DFT results

## wurtzite CdSe, uniaxial [11-20] strain of -0.75%
optB86b-vdW results
strain energy Es: 0.190 meV/atom
uniaxial stress (tension positive): -0.282 GPa

## La2TaNb3Ru4 (#21)
r²SCAN results
min. optical phonon freq. at Γ (imag. as negative): 71.40 cm⁻¹